Calculated properties

When As4Hg3I2O12 in C2/c, monoclinic is calculated with r²SCAN+rVV10, the heat of formation is -1.07 eV per atom.
When CoGeY in P4/nmm, tetragonal (spin-unpolarized) is calculated with DFT (r2SCAN), the heat of formation is -0.61 eV per atom.
We ran DFT (r2SCAN) on Fe6HfP2Si4 in Immm, orthorhombic and found that its heat of formation is -0.32 eV per atom.
When N10Ti5Zr4 in C2/m, monoclinic (spin-unpolarized) is calculated with DFT (r2SCAN), the heat of formation is -1.85 eV per atom.
We ran r²SCAN+rVV10 on BF7N2OS2 in P2_1/m, monoclinic and found that its heat of formation is -1.55 eV per atom.
We ran DFT (r2SCAN) on Ca4Cu3Ga in Pm, monoclinic and found that its heat of formation is -0.19 eV per atom.
We ran DFT (r2SCAN) on Co4SiY in P-6m2, hexagonal and found that its heat of formation is -0.28 eV per atom.
We ran DFT (r2SCAN) on CaLiPd in P4/nmm, tetragonal and found that its heat of formation is -0.47 eV per atom.
We ran DFT (PBEsol) on NaGaSi2Te6 in I4/mcm and found that its heat of formation is -0.22 eV per atom.
When Re5Sc3W in P6_3/mcm, hexagonal is calculated with DFT (r2SCAN), the heat of formation is -0.33 eV per atom.
We ran DFT (r2SCAN) on Ni4Ga3Ge4 in R-3m and found that its heat of formation is -0.25 eV per atom.
When NaCl-type AsZr is calculated with DFT (r2SCAN), the heat of formation is -1.27 eV per atom.